First-principles data

| compound | symmetry | system | method | remark | lowest stable defect charge state [e] |
|---|---|---|---|---|---|
| hexagonal lanthanum(III) oxide | - | Al interstitial defect | r2SCAN with HSE06 band edges | a lower state may be missing; a further charge may be stable | -1 |
| HfO2 | P42/nmc | interstitial C | HSE | a lower state may be missing; this method missed its lab check | -2 |
| Al7BN8 | Cm | Pd on B's site, an ordered alloy | DD-RSH-CAM | - | -3 |
| zinc-blende ZnS | F-43m | Ir on Zn's site | r2SCAN with HSE06 band edges | a charge may not be stable | -2 |
| Ge4SeS3 | P-1 | Ru on Ge's site, an ordered alloy, on the 2i site with 3 S neighbours at a mean 2.44 Å | DD-RSH-CAM | a charge may not be stable | -2 |
| Mg3CdTe4 | P-43m | interstitial N, an ordered alloy | r2SCAN+rVV10 with HSE06 band edges | a lower state may be missing; a charge may not be stable; a further charge may be stable | -3 |
| ordered ZnSe0.25S0.75 | P-43m | N interstitial defect, an ordered alloy | DD-RSH-CAM | a lower state may be missing; a charge may not be stable; a further charge may be stable; this method missed its lab check | -3 |
| ordered In0.5Al0.5P | P-4m2 | Ge on the In site | DD-RSH-CAM | a lower state may be missing; a charge may not be stable; a further charge may be stable; this method missed its lab check | -1 |